First-principles data

| crystal | space group | system | theory | remark | result |
|---|---|---|---|---|---|
| A-type lanthanum oxide | - | Pd_i migration, path: the lowest for long-range travel within one plane, charge 0 | r²SCAN | a rival form or path lies close; not checked against measurements | energy barrier to migration with the cell volume changed hydrostatically by -1.5% 0.074 eV; energy barrier to migration with the cell volume changed hydrostatically by +1.5% 0.168 eV; migration energy at -2% biaxial strain in the (001) plane 0.080 eV; migration energy at +2% biaxial strain in the (001) plane 0.158 eV; lowest migration barrier over all orientations with uniaxial stress along [100] giving +1% strain 0.153 eV |
| zinc-blende InAs | F-43m | Sn on In's site, charge +1 | r2SCAN + T-matrix | not checked against measurements; the defect's scattering is probably a little low; a charged defect's resonance can depend on the cell's size; the host's gap nearly or wholly closes in this functional | lowest phonon scattering resonance frequency (sharp or broad) from phase-shift analysis 2.3 THz |